DFT results

According to RPBE, a gallium dangling bond back-bonded to three nitrogen atoms near the interface of SiO₂ on polar Al₀.₂₅Ga₀.₇₅N faces (0.6 Å into the Al0.25Ga0.75N from interface 1, the metal face, (0001), of Al0.25Ga0.75N against SiO2, total charge 0, reaction: among the atoms of Ga• + NH3, a step that breaks N-H and forms Ga-H) (remark: one path at one site in one model; not checked against measurements) has a reaction energy (final less initial state) of 1.36 eV.

At the RPBE level, an ordinary bond between two As atoms in the near-interface region of Al₂O₃ on (001)-oriented, As-terminated GaAs (1.5 Å into the GaAs from interface 2, the lower As-terminated (001) face of GaAs against Al2O3, total charge 0, reaction: As-As + H2O → As-OH + H-As) (remark: one path at one site in one model; may include a change elsewhere in the stack; not checked against measurements) shows a reaction energy (final less initial state) of 1.13 eV.